compound & symmetry & case & theory & result \\
\hline
anti-K2NiF4-type Ca4Bi2O & - & Rb_Ca center & the study of a defect (r2SCAN+rVV10, against HSE06's band edges) & defect's formation energy in mid-gap, under the growth that favours it 0.45 eV; defect's formation energy in mid-gap on its cheapest site, under the growth that favours it 0.45 eV \\
BaSnF6 (barium hexafluorostannate) & R-3 & In_Sn center & the study of a defect (r2SCAN, against HSE06's band edges, with one trapped carrier's self-interaction removed) & defect's formation energy in mid-gap, under the growth that favours it 0.02 eV \\